According to r2SCAN, the (110) surface of TiSiGe (F222) (4.2 Å film) has a computed band gap of 0.00 eV. According to PBEsol+D3, the (001) surface of LiAg (I41/amd) (6.0 Å film) has a work function of 3.34 eV. According to MACE-MPA-0 (machine-learned potential), In5P4As (R3m) has a lowest optical phonon at the zone centre (negative if imaginary) of 35.99 cm⁻¹. At the AM05 level, the (001) surface of FeGa3 (P42/mnm) (6.6 Å film) (remark: doubtful) shows a work function of 4.17 eV. At the PBE level, the (100) surface of GaAlWO6 (P-421m) (9.2 Å film) shows an electron affinity of 6.13 eV. According to r2SCAN, the (010) surface of FeB-type YNi (6.1 Å film) (remark: doubtful: it includes the strain energy of another functional's geometry) has a surface energy of 1.38 J/m². According to SCAN, the (010) surface of beta-LiGaO2 (9.6 Å film) has an ionization potential of 6.77 eV. At the PBE level, K8SeS3 (Pm-3m) shows a transverse speed of sound in a polycrystal of 2.220 km/s and an elastic Debye temperature of 223.6 K. At the PBEsol+D3 level, the (11-20) surface of Pb3Ge2Si (P3m1) (9.0 Å film) (remark: doubtful: it includes the strain energy of another functional's geometry) shows a surface energy of 0.73 J/m². According to LDA, WVS3Se (P3m1) has a density of states within about 0.4 eV of the Fermi level of 0.431 states/eV per atom, a spin polarisation near the Fermi level of -3.92 % and a largest spin moment on one atom of 0.154 μB. According to revPBE, the (10-10) surface of wurtzite HgTe (16.0 Å film) (remark: doubtful: it includes the strain energy of another functional's geometry) has a surface energy of 0.01 J/m². According to r2SCAN, the (111) surface of Cu2O (Pn-3m) (4.8 Å film) has a surface energy of 0.97 J/m². According to HSE06, the (001) surface of Cd3SSe2 (Immm) (5.9 Å film) has a computed band gap of 0.00 eV. At the PBEsol level, the (11-20) surface of VNbN2 (P3m1) (9.3 Å film) shows a work function of 3.91 eV. At the r2SCAN level, the (001) surface of ThPd (Pnma) (5.8 Å film) shows a mean distance to the nearest neighbour of 2.825 Å, a distance between the film's outermost nuclei of 4.504 Å and a shortest distance between two atoms of 2.808 Å. According to LDA, the (11-20) surface of In2PAs (R-3m) (7.8 Å film) has a work function of 4.93 eV. At the PBE level, the (010) surface of HfZrMo2C4 (C2/m) (6.3 Å film) (remark: doubtful: it includes the strain energy of another functional's geometry) shows a surface energy of 2.84 J/m². According to LDA, Tl substituting for Rb in CsRbSb2O6 (Fm-3m) (1 in 4) (remark: doubtful) has a density of states within about 0.4 eV of the Fermi level of 0.164 states/eV per atom. At the PBE level, the point defect v_{Si}× (site 1 of 4) in SnGeSi4N8 (Pm) (28-atom cell) shows a mean outward shift of the defect site's first shell of neighbours of 0.018 Å and a largest shift of a host atom of 0.318 Å. According to PBEsol, a (110) film of Ta (about 14 Å thick, with Fe for the outermost Ta) has a net magnetic moment of 0.70 μB per atom. At the PBE level, a slab cut parallel to the (001) plane of NiO (about 8 Å thick, with Zn for the outermost Ni) shows a net magnetic moment of 0.48 μB per atom. According to optB88-vdW, the point defect Ba_{Y} in LaYAl2O6 (R32) (1 in 4) has a computed widest gap near the Fermi level of 4.330 eV and a computed gap between filled and empty levels of 0.000 eV. At the r2SCAN+rVV10 level, the (11-20) surface of PtNiAl3 (P3m1) (4.1 Å film) shows a work function of 4.85 eV. According to PBE, the (010) surface of CoNiGeSi (Pmc21) (5.8 Å film) (remark: doubtful: it includes the strain energy of another functional's geometry) has a surface energy of 2.00 J/m².